Relaxed structures from a DFT study of interstitial O near the interface of SiO2 on 4H-SiC(1-100)

They can include metastable forms and reference structures, such as a clean host or a free molecule. Learned potentials proposed many of the starting structures, and made any amorphous part.

A periodic cell (C80H4O70Si112), relaxed in r2SCAN:
266
Lattice="12.3112 0 0 0 10.0772 0 -0.1149 0.7693 25.09" pbc="T T T"
C 4.613 7.186 0.136
Si 7.627 5.175 0.186
Si 4.551 5.268 0.177
C 7.777 7.078 0.185
C 1.489 7.165 0.199
H 3.039 10.034 0.172
Si 10.765 5.139 0.343
Si 1.505 5.269 0.288
C 10.753 7.035 0.357
Si 6.171 7.775 1.038
Si 6.106 2.694 1.145
C 9.163 4.543 1.119
C 6.09 4.579 1.067
Si 3.057 7.757 1.107
Si -0.006 2.646 1.154
Si 9.192 2.698 1.224
Si 3.045 2.773 1.152
C 0.008 4.531 1.163
C 3.051 4.67 1.185
Si 9.224 7.761 1.185
Si 12.292 7.752 1.17
C 3.047 9.626 1.192
C 12.241 9.633 1.187
C 6.171 9.657 1.16
C 9.194 9.655 1.185
Si 1.504 0.191 2.039
Si 4.597 0.2 2.024
C 1.534 2.083 2.037
C 4.567 2.099 2.022
Si 7.668 0.191 2.093
Si 10.731 0.185 2.094
C 7.643 2.087 2.071
C 10.752 2.081 2.069
C 6.157 7.12 2.844
Si 6.12 5.22 2.88
Si 9.19 5.214 2.909
Si 12.296 5.2 2.939
Si 3.054 5.251 2.946
C 3.058 7.139 2.905
C 9.216 7.111 2.938
C 12.296 7.101 2.934
Si 1.518 2.707 3.82
Si 4.581 2.712 3.808
Si 7.66 2.709 3.831
Si 10.749 2.705 3.832
C 1.52 4.597 3.84
C 4.593 4.604 3.809
C 7.655 4.597 3.802
C 10.738 4.593 3.809
Si 1.52 7.748 3.818
Si 7.671 7.739 3.805
Si 10.756 7.733 3.829
Si 4.608 7.754 3.775
C 1.505 9.636 3.82
C 4.599 9.642 3.805
C 7.673 9.626 3.848
C 10.742 9.623 3.851
Si 3.052 0.186 4.699
Si 6.128 0.189 4.709
Si 9.209 0.184 4.733
Si 12.286 0.186 4.722
C 3.049 2.083 4.703
C 6.121 2.083 4.697
C 9.208 2.083 4.717
C 12.287 2.084 4.713
Si 1.51 5.229 5.615
Si 4.592 5.231 5.585
Si 7.665 5.23 5.586
Si 10.742 5.228 5.593
C 1.515 7.124 5.604
C 4.6 7.128 5.567
C 7.671 7.122 5.586
C 10.75 7.119 5.605
Si 3.044 2.71 6.475
Si 6.128 2.709 6.463
Si 9.213 2.71 6.493
Si 12.279 2.711 6.487
C 3.054 4.601 6.497
C 6.124 4.597 6.466
C 9.21 4.6 6.482
C 12.272 4.601 6.498
Si -0.028 7.747 6.502
Si 3.06 7.746 6.48
Si 6.136 7.75 6.471
Si 9.211 7.748 6.489
C -0.028 9.634 6.498
C 3.048 9.635 6.479
C 6.132 9.637 6.481
C 9.216 9.636 6.503
C 4.59 2.083 7.33
C 1.498 2.085 7.363
C 7.667 2.085 7.356
C 10.753 2.094 7.4
Si 1.508 10.267 7.378
Si 4.589 10.265 7.356
Si 7.673 10.269 7.372
Si 10.753 10.271 7.398
Si 6.123 5.231 8.235
C 6.144 7.123 8.243
Si 3.053 5.229 8.285
Si 9.211 5.235 8.264
Si 12.263 5.232 8.285
C -0.038 7.125 8.29
C 3.061 7.124 8.27
C 9.212 7.128 8.269
Si 1.487 2.705 9.135
Si 4.592 2.712 9.084
Si 7.665 2.715 9.124
C 7.657 4.603 9.098
Si 4.62 7.739 9.143
C 4.593 9.623 9.124
C 7.679 9.64 9.145
Si 10.753 2.721 9.191
C 1.488 4.596 9.157
C 4.608 4.601 9.169
C 10.73 4.613 9.216
Si 1.513 7.75 9.157
Si 7.675 7.756 9.153
Si 10.731 7.756 9.189
C 1.501 9.637 9.16
C 10.757 9.645 9.178
C 3.052 2.055 9.921
C 6.11 2.078 9.959
C 9.197 2.087 10.023
Si 3.058 10.234 10.016
Si 6.127 10.272 9.994
Si 9.216 10.281 10.047
C -0.014 2.108 10.118
Si -0.024 10.28 10.091
Si 7.647 5.244 10.845
Si 1.481 5.244 10.929
C 1.517 7.135 10.938
C 4.661 7.122 10.931
C 7.678 7.142 10.94
Si 4.646 5.229 10.983
Si 10.72 5.268 11.027
C 10.71 7.16 11.003
Si 3.036 2.707 11.62
Si 6.066 2.686 11.712
Si 9.21 2.697 11.794
C 3.034 4.596 11.751
C 9.121 4.573 11.775
Si 3.109 7.706 11.783
Si -0.031 7.775 11.819
Si 6.169 7.813 11.832
C 3.069 9.577 11.805
C 6.134 9.686 11.76
C 9.217 9.703 11.836
Si -0.015 2.766 11.94
C 6.206 4.558 11.854
C -0.048 4.662 11.948
Si 9.169 7.827 11.886
C -0.023 9.637 11.889
C 4.518 2.098 12.595
C 7.604 2.129 12.625
C 1.613 2.057 12.661
C 10.731 2.099 12.721
Si 1.562 10.23 12.702
Si 4.591 10.285 12.657
Si 7.645 10.344 12.664
Si 10.753 10.304 12.792
O 8.697 4.956 13.148
O 3.285 6.934 13.239
O 12.247 7.122 13.325
Si 7.153 4.455 13.517
Si 2.994 5.341 13.458
O 6.367 7.517 13.464
O 8.954 7.582 13.521
Si 0.084 5.525 13.642
H 10.656 2.488 13.747
O 7.31 2.843 13.882
O 2.13 2.524 13.963
Si 3.775 2.779 14.134
H 4.627 9.829 14.062
O 1.569 5.253 14.206
O 1.695 9.729 14.238
O 7.598 9.752 14.183
O 4.01 4.407 14.329
Si 7.633 8.124 14.34
O 10.792 9.841 14.363
O 6.628 5.13 14.849
O 11.405 5.142 14.858
O 4.228 2.086 15.496
Si 1.71 9.019 15.688
O 2.729 7.747 15.754
O 7.601 7.886 15.939
Si 11.142 9.474 15.907
O 0.178 8.565 15.991
Si 11.34 4.775 16.436
Si 6.095 5.185 16.37
O 5.04 6.42 16.409
O 10.978 3.2 16.543
O 9.883 8.799 16.631
O 11.483 0.711 16.76
Si 3.953 7.529 16.809
O 2.246 10.111 16.776
Si 4.208 2.845 16.928
O 5.494 3.806 16.981
O 2.957 3.863 17.073
O 10.138 5.594 17.128
O 4.589 9.029 17.075
O 0.467 4.978 17.21
O 7.422 5.357 17.223
Si 8.427 8.466 17.248
Si 11.675 2.094 17.496
O 0.923 2.454 17.718
Si 3.563 10.147 17.734
O 4.158 1.571 17.944
Si 1.555 3.939 17.855
Si 8.774 5.663 18.005
O 7.678 9.753 17.962
O 3.258 7.079 18.21
O 8.603 7.263 18.353
O 11.034 2.162 18.97
O 8.835 4.51 19.151
O 3.188 9.555 19.204
O 1.908 4.268 19.403
Si 7.897 10.369 19.485
Si 3.417 7.977 19.55
O 9.46 10.022 19.653
O 7.791 1.952 19.761
O 4.939 7.777 20.039
O 11.857 8.866 19.971
O 11.866 7.406 20.067
Si 8.491 3.39 20.294
O 6.952 9.47 20.496
Si 11.224 2.293 20.571
O 2.307 7.469 20.587
Si 10.571 9.593 20.719
Si 1.373 4.181 20.924
O 0.264 3.024 21.03
Si 6.14 8.144 21.048
O 9.875 3.028 21.061
Si 0.821 7.134 21.103
O 11.308 0.838 21.25
O 0.637 5.558 21.295
O 7.035 6.806 21.253
O 7.67 4.252 21.422
O 9.736 8.809 21.824
O 2.593 3.937 21.989
Si 7.781 5.692 22.179
O 9.27 6.344 22.416
O 0.601 7.955 22.464
O 5.443 8.357 22.484
Si 9.423 7.842 23.049
O 2.921 8.976 23.108
Si 2.821 4.427 23.515
Si 1.382 8.791 23.603
Si 4.459 8.935 23.601
O 7.254 5.501 23.714
O 0.748 10.301 23.668
O 4.959 10.497 23.74
O 4.152 5.364 23.77
O 7.639 0.894 23.861
O 10.477 0.851 23.904
O 1.534 5.365 23.892
O 8.043 8.238 23.877
H 10.725 5.478 24.03
O 10.692 8.122 24.025
Si 11.974 1.031 24.559
Si 6.165 1.12 24.558
Si 9.059 1.202 24.611
O 2.902 3.205 24.611
O -0.094 2.65 24.762
O 5.962 2.73 24.753
O 9.075 2.826 24.812

A periodic cell (C80H4O70Si112, charge -1, net moment 1 μB), relaxed in r2SCAN:
266
Lattice="12.3112 0 0 0 10.0772 0 -0.1149 0.7693 25.09" pbc="T T T"
C 4.619 7.165 0.137
Si 4.531 5.254 0.159
C 1.499 7.167 0.226
H 3.047 10.017 0.164
Si 7.659 5.165 0.291
Si 1.484 5.278 0.316
C 10.722 7.019 0.345
C 7.745 7.069 0.266
Si 10.751 5.128 0.358
Si 6.098 2.668 1.135
Si 3.03 2.77 1.131
C 6.057 4.551 1.079
Si 3.065 7.749 1.108
Si 12.278 7.75 1.146
Si 6.152 7.753 1.077
Si 12.301 2.64 1.158
Si 9.196 2.687 1.236
C -0.006 4.527 1.183
C 9.182 4.532 1.192
C 3.04 4.662 1.189
Si 9.22 7.756 1.211
C 3.051 9.618 1.188
C 6.168 9.638 1.159
C 9.201 9.648 1.182
C 12.241 9.628 1.184
Si 1.504 0.183 2.032
Si 4.596 0.192 2.017
C 1.531 2.077 2.037
C 4.554 2.089 2.014
Si 7.668 0.179 2.084
Si 10.733 0.179 2.092
C 7.637 2.076 2.069
C 10.754 2.073 2.082
Si 3.049 5.245 2.947
Si 6.109 5.213 2.898
Si 9.198 5.21 2.949
C 3.057 7.134 2.909
C 6.141 7.108 2.874
C 12.281 7.098 2.923
Si 12.286 5.197 2.951
C 9.211 7.106 2.963
Si 1.516 2.704 3.818
Si 4.573 2.704 3.802
Si 7.654 2.702 3.829
Si 10.749 2.701 3.841
C 1.515 4.594 3.846
C 4.583 4.594 3.817
C 7.648 4.592 3.816
C 10.741 4.588 3.839
Si 1.512 7.743 3.808
Si 4.598 7.749 3.787
Si 7.664 7.734 3.817
Si 10.753 7.732 3.836
C 1.503 9.631 3.815
C 4.596 9.637 3.802
C 7.67 9.622 3.845
C 10.742 9.62 3.852
Si 3.049 0.183 4.694
Si 6.125 0.186 4.704
Si 9.207 0.182 4.729
Si 12.285 0.184 4.718
C 3.045 2.079 4.704
C 6.114 2.08 4.695
C 9.203 2.08 4.719
C 12.287 2.081 4.717
Si 1.506 5.228 5.62
Si 4.587 5.229 5.593
Si 7.659 5.228 5.597
Si 10.743 5.227 5.611
C 1.51 7.123 5.598
C 4.594 7.125 5.575
C 7.667 7.12 5.594
C 10.75 7.119 5.61
Si 3.042 2.709 6.476
Si 6.123 2.708 6.463
Si 9.209 2.711 6.495
Si 12.279 2.711 6.49
C 3.051 4.599 6.503
C 6.119 4.596 6.474
C 9.204 4.6 6.493
C 12.272 4.6 6.509
Si -0.028 7.747 6.5
Si 3.054 7.745 6.479
Si 6.13 7.749 6.472
Si 9.209 7.748 6.489
C -0.027 9.635 6.493
C 3.047 9.634 6.473
C 6.129 9.636 6.475
C 9.213 9.637 6.498
C 4.588 2.084 7.333
C 1.498 2.086 7.365
C 7.662 2.088 7.357
C 10.75 2.095 7.398
Si 1.509 10.268 7.371
Si 4.588 10.266 7.351
Si 7.669 10.271 7.366
Si 10.752 10.273 7.389
Si 6.12 5.232 8.245
C 6.14 7.125 8.239
Si 3.052 5.231 8.294
Si 9.206 5.237 8.276
Si 12.263 5.234 8.293
C -0.036 7.127 8.285
C 3.057 7.125 8.266
C 9.211 7.13 8.264
Si 1.488 2.709 9.137
Si 4.592 2.716 9.091
Si 7.66 2.721 9.129
C 7.652 4.607 9.114
Si 4.617 7.742 9.137
Si 7.672 7.759 9.142
C 1.507 9.639 9.145
C 4.595 9.627 9.115
C 7.676 9.646 9.133
Si 10.752 2.725 9.191
C 1.487 4.599 9.164
C 4.607 4.604 9.179
C 10.727 4.617 9.221
Si 1.513 7.752 9.155
Si 10.733 7.759 9.18
C 10.758 9.649 9.163
C 3.053 2.06 9.925
C 6.108 2.089 9.971
C 9.194 2.095 10.02
Si 3.062 10.24 10.008
Si 6.125 10.28 9.99
Si 9.214 10.289 10.029
C -0.014 2.112 10.112
Si -0.017 10.283 10.069
Si 1.477 5.248 10.94
Si 7.638 5.25 10.87
C 1.517 7.138 10.932
C 4.657 7.125 10.918
C 7.676 7.149 10.917
Si 4.647 5.232 11.002
Si 10.717 5.271 11.037
C 10.714 7.164 10.984
Si 3.038 2.713 11.63
Si 6.066 2.702 11.735
C 6.134 9.689 11.748
Si 9.206 2.705 11.796
C 3.03 4.601 11.756
C 9.116 4.581 11.792
Si 3.108 7.713 11.773
Si -0.03 7.776 11.81
Si 6.166 7.815 11.806
Si 9.174 7.834 11.849
C -0.009 9.64 11.846
C 3.077 9.584 11.786
C 9.22 9.709 11.805
Si -0.015 2.773 11.941
C 6.206 4.574 11.901
C -0.054 4.668 11.959
C 4.516 2.104 12.609
C 7.605 2.132 12.633
Si 7.651 10.344 12.649
C 1.613 2.062 12.663
C 10.731 2.1 12.703
Si 1.567 10.232 12.682
Si 4.593 10.29 12.654
Si 10.77 10.306 12.735
O 8.712 4.935 13.174
O 3.281 6.94 13.222
O 12.235 7.124 13.312
O 6.364 7.479 13.42
Si 2.987 5.352 13.466
O 8.962 7.564 13.464
Si 7.174 4.458 13.61
H 10.66 2.458 13.741
Si 0.06 5.534 13.675
O 7.314 2.827 13.898
O 2.128 2.529 13.963
O 7.603 9.719 14.146
H 4.63 9.819 14.053
Si 3.772 2.795 14.156
O 1.56 5.267 14.207
O 1.723 9.698 14.196
O 4.012 4.425 14.326
Si 7.636 8.087 14.286
O 10.882 9.806 14.265
O 11.382 5.165 14.89
O 6.765 5.097 15.005
O 4.216 2.12 15.523
Si 1.766 8.979 15.646
O 2.817 7.735 15.702
O 7.592 7.803 15.848
Si 11.212 9.43 15.808
O 0.237 8.495 15.926
O 9.895 8.806 16.424
O 11.049 3.15 16.502
Si 11.334 4.749 16.48
Si 6.209 5.191 16.55
O 5.063 6.367 16.489
O 11.618 0.667 16.62
O 2.294 10.092 16.709
Si 3.976 7.491 16.833
Si 4.258 2.853 16.978
O 5.57 3.766 17.02
Si 8.481 8.399 17.11
O 4.608 8.988 17.135
O 3.036 3.897 17.192
O 0.513 4.962 17.154
O 10.194 5.514 17.278
Si 11.76 2.027 17.418
O 1.001 2.434 17.635
O 7.385 5.449 17.558
Si 3.571 10.131 17.723
O 7.718 9.688 17.797
O 4.181 1.543 17.946
Si 1.566 3.935 17.852
O 3.142 7.079 18.169
O 8.727 7.296 18.191
Si 8.88 5.576 18.317
O 8.838 3.838 18.682
O 11.167 1.919 18.899
O 3.083 9.568 19.169
O 1.742 4.268 19.426
Si 7.901 10.106 19.37
Si 3.182 7.978 19.518
O 9.474 9.709 19.59
O 7.716 1.621 19.706
Si 8.489 3.058 20.036
O 9.219 5.869 19.957
O 4.623 7.702 20.165
O 6.845 9.242 20.297
O 1.911 7.565 20.395
O 11.539 8.038 20.408
Si 11.217 2.018 20.507
Si 10.508 9.264 20.737
O 9.794 2.622 20.942
Si 1.111 4.24 20.909
Si 6.006 7.997 20.938
O 6.872 6.646 20.962
O 0.109 2.973 21.052
O 7.719 4.108 21.081
O 0.318 5.647 21.141
Si 8.168 5.687 21.146
Si 0.489 7.262 21.087
O 11.406 10.582 21.09
O 9.465 8.839 21.907
O 2.361 4.048 21.974
O 8.951 6.295 22.497
O 5.494 8.264 22.461
O 0.592 7.855 22.586
Si 9.183 7.804 23.08
O 2.947 8.916 23.092
Si 2.717 4.46 23.491
Si 1.413 8.759 23.617
Si 4.503 8.867 23.559
O 0.782 10.279 23.682
O 4.996 10.432 23.711
O 4.068 5.377 23.755
O 10.502 0.839 23.89
O 7.656 0.902 23.864
O 7.252 5.342 23.898
O 1.444 5.387 23.92
H 10.668 5.447 24.049
O 10.512 8.046 24.006
O 7.878 8.258 23.969
Si 6.173 1.087 24.542
Si 11.993 1.022 24.55
Si 9.081 1.198 24.596
O 2.849 3.227 24.585
O -0.088 2.642 24.768
O 5.934 2.692 24.755
O 9.11 2.817 24.829

A periodic cell (C80H4O70Si112), relaxed in HSE06:
266
Lattice="12.3112 0 0 0 10.0772 0 -0.1149 0.7693 25.09" pbc="T T T"
C 4.62 7.193 0.14
Si 7.632 5.179 0.21
Si 4.542 5.276 0.181
C 7.762 7.082 0.233
C 1.489 7.183 0.225
H 3.044 10.039 0.182
Si 1.494 5.29 0.308
Si 10.757 5.16 0.351
C 10.744 7.059 0.358
Si 3.037 2.787 1.148
C 6.083 4.58 1.068
C 9.165 4.555 1.141
Si 3.062 7.765 1.118
Si 6.165 7.776 1.069
Si 6.103 2.696 1.155
Si 9.193 2.71 1.245
Si 12.303 2.659 1.171
C -0.001 4.546 1.175
C 3.044 4.682 1.191
Si 9.22 7.768 1.214
Si 12.286 7.766 1.183
C 3.05 9.635 1.203
C 12.241 9.646 1.204
C 6.173 9.66 1.176
C 9.199 9.664 1.197
Si 1.506 0.2 2.05
Si 4.597 0.207 2.033
C 1.534 2.094 2.045
C 4.559 2.106 2.022
Si 7.67 0.197 2.103
Si 10.731 0.194 2.108
C 7.641 2.094 2.08
C 10.752 2.089 2.083
Si 6.115 5.223 2.885
Si 9.188 5.221 2.925
Si 12.291 5.208 2.949
C 3.058 7.145 2.913
C 6.149 7.122 2.864
C 12.29 7.108 2.942
Si 3.051 5.258 2.952
C 9.214 7.116 2.96
Si 1.517 2.713 3.824
Si 4.576 2.715 3.808
Si 7.656 2.713 3.838
Si 10.748 2.711 3.842
C 1.516 4.603 3.845
C 4.588 4.606 3.812
C 7.65 4.601 3.808
C 10.735 4.598 3.82
Si 7.667 7.742 3.818
Si 10.754 7.739 3.842
Si 1.518 7.753 3.823
Si 4.604 7.757 3.787
C 1.504 9.64 3.826
C 4.598 9.645 3.812
C 7.672 9.63 3.856
C 10.742 9.627 3.861
Si 3.05 0.19 4.703
Si 6.126 0.193 4.713
Si 9.208 0.188 4.739
Si 12.285 0.19 4.727
C 3.047 2.086 4.705
C 6.116 2.086 4.696
C 9.205 2.086 4.721
C 12.286 2.088 4.715
Si 1.507 5.232 5.618
Si 4.588 5.233 5.587
Si 7.661 5.232 5.59
Si 10.74 5.231 5.598
C 1.512 7.126 5.606
C 4.596 7.129 5.574
C 7.668 7.123 5.593
C 10.749 7.121 5.613
Si 3.042 2.71 6.474
Si 6.125 2.709 6.461
Si 9.211 2.711 6.493
Si 12.277 2.712 6.486
C 3.052 4.601 6.496
C 6.12 4.597 6.465
C 9.206 4.6 6.482
C 12.27 4.601 6.499
Si -0.03 7.747 6.504
Si 3.058 7.746 6.482
Si 6.132 7.75 6.473
Si 9.209 7.749 6.491
C -0.029 9.635 6.499
C 3.046 9.635 6.48
C 6.13 9.637 6.482
C 9.214 9.637 6.505
C 4.587 2.082 7.325
C 1.496 2.084 7.358
C 7.664 2.084 7.35
C 10.751 2.093 7.396
Si 1.506 10.267 7.377
Si 4.587 10.264 7.354
Si 7.671 10.268 7.369
Si 10.752 10.271 7.396
Si 6.12 5.229 8.232
C 6.141 7.121 8.241
Si 3.051 5.227 8.282
Si 9.209 5.233 8.261
Si 12.26 5.23 8.282
C 3.058 7.121 8.268
C 9.21 7.126 8.267
C 12.272 7.123 8.288
Si 1.485 2.701 9.126
Si 4.59 2.708 9.076
Si 7.662 2.712 9.116
C 1.486 4.591 9.149
C 7.654 4.599 9.091
Si 4.618 7.735 9.139
Si 7.673 7.752 9.147
C 4.591 9.619 9.118
C 7.678 9.637 9.138
Si 10.752 2.717 9.183
C 4.606 4.597 9.163
C 10.726 4.609 9.21
Si 1.511 7.746 9.153
Si 10.729 7.752 9.184
C 1.499 9.633 9.155
C 10.757 9.642 9.174
C 3.05 2.048 9.908
C 6.107 2.074 9.948
C 9.194 2.083 10.011
Si 3.056 10.229 10.009
Si 6.125 10.268 9.983
Si 9.214 10.278 10.037
C -0.016 2.101 10.106
Si -0.024 10.274 10.085
Si 7.645 5.238 10.836
Si 1.477 5.237 10.917
C 1.514 7.128 10.929
C 4.661 7.116 10.922
C 7.676 7.137 10.93
Si 4.645 5.222 10.973
Si 10.714 5.26 11.018
C 10.705 7.154 10.993
Si 3.032 2.699 11.605
Si 6.065 2.679 11.699
C 3.031 4.587 11.735
C 6.134 9.682 11.746
Si 9.207 2.69 11.78
C 6.205 4.551 11.844
C 9.116 4.568 11.774
Si 3.107 7.696 11.77
Si -0.034 7.764 11.806
Si 6.169 7.809 11.82
C 3.069 9.569 11.794
C 9.216 9.7 11.823
Si -0.015 2.754 11.923
C -0.051 4.652 11.931
Si 9.165 7.824 11.87
C -0.022 9.628 11.882
C 4.514 2.093 12.579
C 7.602 2.126 12.616
Si 4.59 10.282 12.64
Si 7.644 10.34 12.649
C 1.613 2.05 12.652
C 10.73 2.091 12.703
Si 1.565 10.22 12.697
Si 10.752 10.296 12.777
O 8.694 4.944 13.128
O 3.283 6.921 13.22
O 12.238 7.105 13.306
Si 2.988 5.331 13.438
O 6.368 7.515 13.449
Si 7.154 4.443 13.505
O 8.949 7.578 13.502
Si 0.081 5.513 13.621
H 10.658 2.478 13.728
O 2.123 2.527 13.93
O 7.316 2.832 13.857
H 4.634 9.831 14.045
Si 3.763 2.776 14.116
O 1.565 5.246 14.182
O 1.717 9.714 14.232
O 7.595 9.745 14.165
O 3.999 4.399 14.311
Si 7.633 8.12 14.322
O 10.791 9.833 14.347
O 6.635 5.106 14.845
O 11.407 5.121 14.837
O 4.198 2.076 15.478
Si 1.72 8.989 15.677
O 2.731 7.712 15.751
O 7.607 7.874 15.919
Si 11.143 9.445 15.883
O 0.183 8.544 15.958
Si 11.344 4.734 16.408
Si 6.103 5.147 16.366
O 5.046 6.378 16.414
O 10.988 3.158 16.494
O 9.893 8.759 16.61
O 11.476 0.669 16.753
Si 3.956 7.488 16.802
O 2.252 10.058 16.786
Si 4.211 2.812 16.919
O 5.504 3.762 16.957
O 2.98 3.844 17.105
O 10.141 5.537 17.113
O 4.593 8.987 17.056
O 0.466 4.936 17.183
O 7.426 5.3 17.231
Si 8.439 8.431 17.232
Si 11.695 2.064 17.451
O 0.946 2.413 17.631
Si 3.577 10.101 17.727
Si 1.551 3.899 17.835
O 4.17 1.527 17.918
Si 8.785 5.612 17.997
O 7.702 9.717 17.956
O 3.269 7.05 18.211
O 8.613 7.216 18.322
O 11.094 2.165 18.935
O 8.874 4.464 19.152
O 3.237 9.509 19.206
O 1.841 4.205 19.393
Si 3.523 7.937 19.541
Si 7.893 10.366 19.471
O 7.758 1.946 19.73
O 9.46 10.042 19.662
O 5.069 7.748 19.925
O 0.203 8.118 19.9
Si 8.519 3.344 20.294
O 11.159 8.081 20.371
Si 11.258 2.185 20.538
O 6.962 9.476 20.492
O 2.553 7.399 20.698
Si 10.455 9.515 20.794
Si 1.278 4.245 20.904
O 9.861 2.82 21.043
Si 6.167 8.14 21.029
O 11.469 0.661 21.077
O 0.181 3.072 21.072
O 0.587 5.694 21.115
Si 0.995 7.251 21.075
O 7.042 6.803 21.285
O 7.786 4.268 21.441
O 2.494 4.026 21.984
O 9.476 9.088 21.992
Si 7.835 5.714 22.194
O 9.278 6.469 22.417
O 5.379 8.361 22.416
O 0.685 7.936 22.491
Si 9.342 7.948 23.1
O 2.928 9.044 23.163
Si 2.776 4.468 23.515
Si 1.397 8.813 23.637
Si 4.474 8.944 23.598
O 7.32 5.506 23.73
O 0.734 10.308 23.687
O 5.008 10.488 23.738
O 4.119 5.388 23.773
O 7.657 0.918 23.884
O 10.49 0.899 23.912
O 1.497 5.404 23.905
H 10.703 5.506 24.035
O 10.64 8.18 24.049
O 7.968 8.255 23.953
Si 6.183 1.125 24.575
Si 11.978 1.052 24.582
Si 9.072 1.228 24.627
O 2.875 3.24 24.603
O -0.085 2.665 24.785
O 5.961 2.73 24.769
O 9.082 2.847 24.835
